Computed values

beta-trilithium tantalate was studied in r2SCAN, where its frequency of the highest phonon mode equals 831 cm^-1, its maximum ωLO(Γ) equals 831 cm^-1, its mean phonon frequency equals 378 cm^-1, its Debye characteristic temperature from the first moment of the phonon spectrum equals 726 K, its largest phonon DOS gap equals 16 cm^-1 and its zero-point energy equals 70.4 meV atom⁻¹.